Simulation summary

[HSE06] Co1 Cu3 Zr4 in No. 25, neutral vacant Zr site (Va_Zr) (next to 7 Cu), supercell of 32 atoms: density of states within about 0.4 eV of the Fermi level = 0.702 states/eV per atom